Simulation summary

1. ordered CdAs0.5P1.5 in C2, #5: GLLB-SC theoretical electronic band gap 1.0 eV
2. Ta2WVP4 in P-6m2: PBEsol+DMFT theoretical electronic band gap 0.0 eV
3. BaGaAlTe4 in P4/nbm, #125: MS1 theoretical electronic band gap 1.3 eV
4. GaAl3P2As2 in Cmm2, #35: PBEsol theoretical electronic band gap 1.2 eV
5. ZrAuAl in F-43m, +1% biaxial strain in the (001) plane: WC theoretical electronic band gap 0.4 eV
6. Zr3S4Te2 in P-3m1, #164, under biaxial strain of -0.5% in the (0001) plane: r2SCAN-L theoretical electronic band gap 0.0 eV
7. Ba2SeH2 in I4/mmm: SCAN0 theoretical electronic band gap 3.9 eV
8. Ga4BP4Sb in R3m, #160, under 9 GPa pressure: LDA theoretical electronic band gap 0.0 eV